Computed values

compound  case  theory  remark  result
freestanding (110)-oriented tetragonal HfO2 (P42/nmc) thin film with a thickness of 6 cation layers  indices referred to a 3.6 × 3.6 × 5.2 Å cell, 2 O adsorbed as peroxide per 26 Å² surface cell on each side  HSE06 on r2SCAN+rVV10 geometries  not checked against measurements; the k-mesh can miss a band edge  EA (bulk band edge, mean of both faces) 2.99 eV
a free-standing (011) film of 8 cation layers cut from polar orthorhombic (Pca21) ZrO2  polar axis c, with 2 × (F⁻ added on the positive face and O replaced by F on the negative face) per 38 Å² cell  one-shot HSE06 on r2SCAN+rVV10 orbitals and geometries  not checked against measurements; it may have no barrier to the lower form; only metastable; the k-mesh can miss a band edge  electron affinity from the bulk CBM at the positive polar surface 1.44 eV; depth of the bulk conduction band minimum below the vacuum level of the negative polar face 1.13 eV
freestanding Hf0.5Zr0.5O2 membrane with (101) faces and 5 cation layers, derived from the polar oIII polymorph (Pca2_1)  polarization along the c axis, alternating Hf/Zr layers, bare surfaces  HSE06 on r2SCAN+rVV10 geometries  not checked against measurements; it may have no barrier to the lower form; only metastable; the k-mesh can miss a band edge  electron affinity from the bulk CBM at the positive polar surface 1.28 eV; depth of the bulk conduction band minimum below the vacuum level of the negative polar face 2.36 eV